Computed values

r²SCAN+D4+SOC gives Lu2SeS (P4/mmm) a theoretical electronic band gap of 0.00 eV.
r²SCAN+SOC gives Y$_8$As$_4$P$_3$S (R-3m) a density of electronic states g(E) within roughly 0.4 eV on either side of the Fermi level of 0.161 states/eV per atom.
SCAN+rVV10 gives the (100) surface of orthorhombic ordered In0.2Ga0.2Al0.6P (Imm2) (7.8 Å thick) a VBM depth below vacuum of 5.75 eV.
DFT (r2SCAN) predicts that YRu4Sn6 (I-42m) has an a-axis length of 6.867 Å and a c lattice constant of 9.799 Å. Measurements on it find a = 6.84, c = 9.786 Å.